Task: estimate the PBEsol result for MoWN₂ in #58 (remark: doubtful: it includes the strain energy of another functional's geometry).
Answer: formation energy -0.72 eV/atom